compound	space group	system	method	ΔE vs. the undeformed cell [meV/atom]	uniaxial stress (+ tensile, − compressive) [GPa]
MoW₂	Fmmm, orthorhombic	+1.5% uniaxial strain along [010], other dimensions held	EAM (force field)	5.334	7.091
GaAlP2	P3m1	-1% uniaxial strain along [11-20]	r2SCAN meta-GGA	0.930	-1.466